First-principles data

formula  symmetry  system  functional  result
TaHf3O  Pm-3m  +1.5% [110] uniaxial strain  HSE06  density of electronic states g(E) within roughly 0.2 eV on either side of the Fermi level 0.347 states/eV per atom; strain-induced change in total energy 3.215 meV atom⁻¹; uniaxial stress (tension positive) 3.868 GPa
NbTi2ZrN4  R3m  -  LDA  density of electronic states g(E) within roughly 0.2 eV on either side of the Fermi level 0.400 states/eV per atom